First-principles data

According to PBEsol, GaB4P5 (No. 8) has a volume per atom of 13.0 Å3/atom.
According to PBEsol, Na2NiAlF7 (Imma) (+1.2% shear strain between [100] and [001]) has an average distance from each atom to its closest neighbor of 1.935 Å, a d_min(Ni–first shell) of 1.966 Å and a longest center-to-vertex distance in the Ni coordination polyhedron of 1.984 Å.